DFT results

## Cd9Hg2 (P-6m2, #187)
r²SCAN+rVV10 results
net spin moment: 0.00 μB/atom

## Bi2O5 (C2/c, #15)
r²SCAN+rVV10 results
net spin moment: 0.00 μB/atom